Computed values

perovskite-type CaTiO3 co-doped on the Ti sublattice with 1 Ga and 1 Nb per 8 formula units, lowest arrangement found, stress-free, space group P1, pseudocubic axes a ≤ b ≤ c by r2SCAN+rVV10 (remark: not checked against measurements; functionals disagree on how polar it is; the cell is polar, so this may be a frozen ferroelectric's response; includes local shifts around the defects) -> point-charge polarization with formal ionic charges 3.5 μC/cm2
Si(100)-2×1 with the dangling bond of every dimer atom saturated by one H, etch step F2(g) → F (on a further Si) + F (on the site's own Si), with the surface's Si-Si (the named bond) parted (the first reaction of F2 near the Si-Si back bond of (*O)(*Si)(*SiH)SiH; O inserted in one of its back bonds), 1.18 nm² cell by r2SCAN+rVV10 (remark: not checked against measurements) -> reaction energy from separated reactants to product -6.18 eV